Calculated properties

The N–vacancy pair (N(Si)–Vac(Si)) in diamond cubic silicon (space group Fd-3m) (charge 0, spin 1/2, about Cs symmetry, nucleus: Si with 4 Si at 2.36 Å, 5.92 Å from the atom with the most spin, mean of 2 alike) was studied in r2SCAN on HSE06 geometries, where its net unpaired spin inside the atomic Voronoi polyhedron equals 0.017 electrons.
Within scalar-relativistic CCSD(T), an isolated pair of neutral N and Te atoms (lowest electronic state found, relative to the separate atoms) (remark: not checked against measurements) is found to have an interatomic potential at 0.15 Å of 11840.3 eV, an interatomic potential at 0.2 Å of 6855.1 eV, an interatomic potential at 0.25 Å of 4242.9 eV, an interatomic potential at 0.3 Å of 2790.0 eV, an interatomic potential at 0.35 Å of 1940.7 eV and an interatomic potential at 0.4 Å of 1405.6 eV.
Bis(cyclopentadienyl)ruthenium adsorbed on amorphous Si3N4 with 4.3×10¹⁴ cm⁻² NH2 and 4.3×10¹⁴ cm⁻² NH (surface cell area 1.16 nm²) was studied in transition-state theory on rev-vdW-DF2//r2SCAN+rVV10 (remark: not checked against measurements; one patch of a glass that a learned potential made; the slab has a lower form), where its Arrhenius activation energy of molecular desorption at 250 °C equals 0.58 eV, its log10 of the first-order rate constant for molecular desorption in s⁻¹ at 150 °C equals 9.6, its log10 of the first-order rate constant for molecular desorption in s⁻¹ at 250 °C equals 10.9, its log10 of the first-order rate constant for molecular desorption in s⁻¹ at 350 °C equals 11.8 and its log10 of the first-order rate constant for molecular desorption in s⁻¹ at 450 °C equals 12.4.
CaTiO3 with the perovskite structure ((001) film clamped to the lattice of SrMoO3, space group Pmn21) was studied in DFT-PBEsol (remark: not checked against measurements), where its lowest zone-center optical phonon frequency of the 20-atom cell without LO-TO splitting equals 105 cm-1 and its frequency of the hardest optical Γ mode in the 20-atom cell with no LO-TO correction equals 786 cm-1.
Within RPBE//r2SCAN+rVV10, the etch step (*O)2SiF2 + HF(g) + NH3(g) → (*O)SiF3 + *OH + NH3(g) (HF breaking the Si-O back bond, with NH3 as the proton's relay) on amorphous SiO2 with 4.1 × 10¹⁴ F atoms/cm² (Si site with initial bond lengths Si-F 1.56, 1.58 Å and Si-O 1.60, 1.61 Å, breaking the 1.61 Å bond, 1.45 nm² cell) (remark: r2SCAN+rVV10 missed its lab check on barriers; a barrierless path may exist; a higher saddle may lie on the way; one patch of a glass that a learned potential made; one site of one small amorphous model; the saddle covers only a later part of the step; the surface is metastable, as it has a lower form) is found to have a transition-state energy relative to the separated reactants of -0.29 eV.
the protolytic equilibrium [TaCl2(OH)3(H2O)] ⇌ [TaCl2(OH)4]⁻ + H⁺ in aqueous medium was studied in PBE0-D3(BJ)/SMD//B3LYP-D4 with no outer waters and a literature proton hydration energy (remark: the same calculation in ωB97M-V/SMD missed its lab check; the method's mean absolute error on like measurements is 4.1 log units), where its pKa (25 °C) equals 1.6.
Within DFT (r2SCAN), an extra Zn atom in hydrogenated amorphous silicon carbonitride (SiCN:H) with 21% H (charge +2, Fermi level at mid-gap, mean over cells' lowest sites) (remark: not checked against measurements; the glass is a bond-switching model; the guest binds to a flaw of the glass in some cells; the glass settled further in some cells) is found to have a heat of solution relative to bulk Zn of 1.82 eV and a formation energy with μ_Zn set to the energy of an isolated Zn atom of 0.35 eV.
Within hybrid DFT (HSE06), hexagonal rhenium diboride (DFT-r2SCAN optimised crystal structure) is found to have a ⟨vF⟩ of 10.0 ×10⁵ m/s.
A surface Mg atom (bonded to 5 O, and to O of the adsorbate; 0.1 Å above the adsorbate-free surface's top heavy atom; one of 2 alike) beside adsorbed atomic O on bare MgO(100) surface (adsorbed at a surface density of 0.71 × 10¹⁴ per cm²) was studied in r2SCAN ΔSCF on r2SCAN+rVV10 geometries, where its Mg 2p3/2 CLS relative to the substrate component equals 0.83 eV, its Mg 2p3/2 XPS shift due to initial-state effects, measured from the substrate's own peak equals 0.52 eV and its Mg 2p3/2 XPS shift due to final-state effects, measured from the substrate's own peak equals 0.31 eV.
Within r2SCAN molecular dynamics, one impact of a neutral 35 eV Ar atom on fluorinated monoclinic HfO2(-111), with 18.3 F per nm² (incident along the normal, on a line that passes 1.14 Å from F 1.0 Å above the top and 1.30 Å from Hf 0.5 Å below the top, slab at 0 K, depths below the host's highest atom, negative above it) (remark: one trajectory, not a mean) is found to have a kinetic energy (KE) of the bombarding particle after 1 fs of 35.02 eV, a kinetic energy (KE) of the bombarding particle after 6 fs of 34.91 eV, a kinetic energy (KE) of the bombarding particle after 11 fs of 33.70 eV, a kinetic energy (KE) of the bombarding particle after 16.3 fs of 28.04 eV, a kinetic energy (KE) of the bombarding particle after 18.5 fs of 24.77 eV and a kinetic energy (KE) of the bombarding particle after 22.2 fs of 21.25 eV.
Al(CH3CH(CH3)O)I2 on the Al-terminated γ-TiAl(110) surface was studied in rev-vdW-DF2 (remark: some starts fell apart, so it may be short-lived), where its ZPE change on adsorption equals 0.01 eV, its Bader charge on the adsorbate (net) equals -1.22 e, its ΔΦ upon adsorption (1 adsorbate per 1.37 nm²) equals 0.02 eV and its highest harmonic wavenumber of the adsorbate equals 3025 cm-1.
Chevrel phase LiMo6S8 (DFT-r2SCAN optimised crystal structure) was studied in LAK + Boltzmann transport with a constant mean free path (remark: the same calculation in r2SCAN missed its lab check), where its single-band carrier concentration at 295 K from the absolute value of the mean RH equals 5.98 ×10²² cm⁻³ and its Hall mobility at 295 K normalized to a 1 nm mean free path equals 0.315 cm²/(V s).
gaseous NbO2F⁺ (doublet, cation of: fluorodioxoniobium) was studied in ωB97X-D3(BJ), where its net Hirshfeld charge on the Nb atom equals 1.45 e, its minimum Hirshfeld atomic charge q(O) equals -0.20 e, its maximum O partial atomic charge (Hirshfeld) equals -0.08 e, its net Hirshfeld charge on the F atom equals -0.17 e, its Hirshfeld spin on Nb equals -0.09 and its minimum Hirshfeld spin population on any O atom equals 0.21.
Within rev-vdW-DF2, SiF on the Si-terminated (10-12) surface of NbSi2 is found to have a Bader charge on the adsorbate (net) of -0.22 e, a ΔΦ upon adsorption (1 adsorbate per 1.53 nm²) of 0.07 eV and a highest harmonic wavenumber of the adsorbate of 823 cm-1.
An O atom (bonded to 2 In and 1 Zn at 1.94 to 2.06 Å) in a-InGaZnO (In:Ga:Zn = 10:1:1) (non-defective cell, melt-quench realization 1) was studied in HSE06 on r2SCAN geometries (remark: such values missed their lab check; a learned potential made the glass), where its C_Q (e²qQ/h) of ¹⁷O equals 6.10 MHz.
The etch step *NbCl2 + *Cl → NbCl3(g) (the Nb is an adatom, and takes Cl from the terrace) on Nb(110) whose terrace holds 4.9 Cl atoms per nm² (1.23 nm² supercell) was studied in rev-vdW-DF2//r2SCAN+rVV10 (remark: not checked against measurements; the saddle may be that of another motion), where its activation barrier equals 0.49 eV and its Ea,rev (from the adsorbed products) equals 0.36 eV.